DFT results

LaSiBO5 in P31 by r2SCAN meta-GGA => average second-order on-site IFC of La atoms 183 N/m, average second-order on-site IFC of Si atoms 746 N/m, average second-order on-site IFC of B atoms 493 N/m, average second-order on-site IFC of O atoms 336 N/m
MoNa2O2F4 in P2_1/c by r2SCAN meta-GGA => average second-order on-site IFC of Na atoms 53 N/m, average second-order on-site IFC of Mo atoms 885 N/m, average second-order on-site IFC of O atoms 302 N/m, average second-order on-site IFC of F atoms 123 N/m
Na(C2H5O2N)(NO3) in Cc by r2SCAN meta-GGA => average second-order on-site IFC of Na atoms 42 N/m, average second-order on-site IFC of C atoms 861 N/m, average second-order on-site IFC of O atoms 387 N/m, average second-order on-site IFC of N atoms 955 N/m, average second-order on-site IFC of H atoms 244 N/m
CuB2F8 in C2/m by r2SCAN+rVV10 => average second-order on-site IFC of Cu atoms 231 N/m, average second-order on-site IFC of B atoms 583 N/m, average second-order on-site IFC of F atoms 234 N/m
SrNaP3O9 in P-1 by r2SCAN meta-GGA => average second-order on-site IFC of Na atoms 57 N/m, average second-order on-site IFC of Sr atoms 120 N/m, average second-order on-site IFC of P atoms 1035 N/m, average second-order on-site IFC of O atoms 384 N/m
YMoO3 in Pnma by r2SCAN+U => average second-order on-site IFC of Y atoms 201 N/m, average second-order on-site IFC of Mo atoms 387 N/m, average second-order on-site IFC of O atoms 186 N/m
YLaO2Se in P2_1/m by r2SCAN meta-GGA => average second-order on-site IFC of La atoms 200 N/m, average second-order on-site IFC of Y atoms 205 N/m, average second-order on-site IFC of O atoms 161 N/m, average second-order on-site IFC of Se atoms 68 N/m
CrHfSi in Pnma by r2SCAN meta-GGA => average second-order on-site IFC of Hf atoms 189 N/m, average second-order on-site IFC of Cr atoms 156 N/m, average second-order on-site IFC of Si atoms 196 N/m
Ca3P2 in C2/m by r2SCAN+rVV10 => average second-order on-site IFC of Ca atoms 83 N/m, average second-order on-site IFC of P atoms 98 N/m
Sr3CoInO6 in R-3c by r2SCAN+U => average second-order on-site IFC of Sr atoms 131 N/m, average second-order on-site IFC of Co atoms 445 N/m, average second-order on-site IFC of In atoms 268 N/m, average second-order on-site IFC of O atoms 165 N/m
PbRbPS4 in P2_12_12_1 by r2SCAN+rVV10 => average second-order on-site IFC of Rb atoms 26 N/m, average second-order on-site IFC of Pb atoms 55 N/m, average second-order on-site IFC of P atoms 367 N/m, average second-order on-site IFC of S atoms 134 N/m
V3AsTe3 in P6_3/m by r2SCAN meta-GGA => average second-order on-site IFC of V atoms 147 N/m, average second-order on-site IFC of As atoms 154 N/m, average second-order on-site IFC of Te atoms 119 N/m
Ga4Pt13Y6 in Im-3m by r2SCAN meta-GGA => average second-order on-site IFC of Y atoms 101 N/m, average second-order on-site IFC of Pt atoms 152 N/m, average second-order on-site IFC of Ga atoms 138 N/m
FeCrF6 in R-3 by r2SCAN+U => average second-order on-site IFC of Fe atoms 318 N/m, average second-order on-site IFC of Cr atoms 437 N/m, average second-order on-site IFC of F atoms 143 N/m
RhSiTe3 in R-3 by r2SCAN+rVV10 => average second-order on-site IFC of Rh atoms 194 N/m, average second-order on-site IFC of Si atoms 205 N/m, average second-order on-site IFC of Te atoms 131 N/m
Ti2GeSi3 in C222_1 by r2SCAN meta-GGA => average second-order on-site IFC of Ti atoms 218 N/m, average second-order on-site IFC of Ge atoms 145 N/m, average second-order on-site IFC of Si atoms 132 N/m
Pd2KO3 in R-3m by r2SCAN meta-GGA => average second-order on-site IFC of K atoms 48 N/m, average second-order on-site IFC of Pd atoms 388 N/m, average second-order on-site IFC of O atoms 211 N/m
CrGaSe3 in Cmc2_1 by r2SCAN+rVV10 => average second-order on-site IFC of Ga atoms 165 N/m, average second-order on-site IFC of Cr atoms 160 N/m, average second-order on-site IFC of Se atoms 135 N/m
Mg7Ba6H26 in Immm by r2SCAN meta-GGA => average second-order on-site IFC of Ba atoms 82 N/m, average second-order on-site IFC of Mg atoms 119 N/m, average second-order on-site IFC of H atoms 50 N/m
Co2CaSi2 in I4/mmm by r2SCAN meta-GGA => average second-order on-site IFC of Ca atoms 104 N/m, average second-order on-site IFC of Co atoms 218 N/m, average second-order on-site IFC of Si atoms 195 N/m
marcasite-type RuP2 by r2SCAN meta-GGA => average second-order on-site IFC of Ru atoms 335 N/m, average second-order on-site IFC of P atoms 240 N/m
ZnMg3Te4 in P-43m by r2SCAN+rVV10 => average second-order on-site IFC of Mg atoms 83 N/m, average second-order on-site IFC of Zn atoms 76 N/m, average second-order on-site IFC of Te atoms 101 N/m
SrMn2P4O14 in P-1 by r2SCAN+U => average second-order on-site IFC of Sr atoms 97 N/m, average second-order on-site IFC of Mn atoms 346 N/m, average second-order on-site IFC of P atoms 997 N/m, average second-order on-site IFC of O atoms 363 N/m
Ca2NiTiO6 in R-3 by r2SCAN+U => average second-order on-site IFC of Ca atoms 113 N/m, average second-order on-site IFC of Ni atoms 527 N/m, average second-order on-site IFC of Ti atoms 292 N/m, average second-order on-site IFC of O atoms 199 N/m
PtNa2S2 in Cmc2_1 by r2SCAN meta-GGA => average second-order on-site IFC of Na atoms 33 N/m, average second-order on-site IFC of Pt atoms 234 N/m, average second-order on-site IFC of S atoms 137 N/m
Al2CO in I-42d by r2SCAN meta-GGA => average second-order on-site IFC of Al atoms 286 N/m, average second-order on-site IFC of C atoms 380 N/m, average second-order on-site IFC of O atoms 188 N/m
AgKCO3 in Ibca by r2SCAN meta-GGA => average second-order on-site IFC of K atoms 47 N/m, average second-order on-site IFC of Ag atoms 131 N/m, average second-order on-site IFC of C atoms 857 N/m, average second-order on-site IFC of O atoms 382 N/m
SnAuY in P6_3mc by r2SCAN meta-GGA => average second-order on-site IFC of Y atoms 106 N/m, average second-order on-site IFC of Au atoms 86 N/m, average second-order on-site IFC of Sn atoms 128 N/m
Pt3PrB in P4mm by r2SCAN meta-GGA => average second-order on-site IFC of Pr atoms 124 N/m, average second-order on-site IFC of Pt atoms 166 N/m, average second-order on-site IFC of B atoms 132 N/m
GaInBa2O5 in Imma by r2SCAN meta-GGA => average second-order on-site IFC of Ba atoms 106 N/m, average second-order on-site IFC of In atoms 255 N/m, average second-order on-site IFC of Ga atoms 371 N/m, average second-order on-site IFC of O atoms 160 N/m
Sr2MnAsO6 in I4/m by r2SCAN+U => average second-order on-site IFC of Sr atoms 124 N/m, average second-order on-site IFC of Mn atoms 285 N/m, average second-order on-site IFC of As atoms 463 N/m, average second-order on-site IFC of O atoms 183 N/m
SrNi2As2O8 in R-3 by r2SCAN+U => average second-order on-site IFC of Sr atoms 45 N/m, average second-order on-site IFC of Ni atoms 218 N/m, average second-order on-site IFC of As atoms 774 N/m, average second-order on-site IFC of O atoms 258 N/m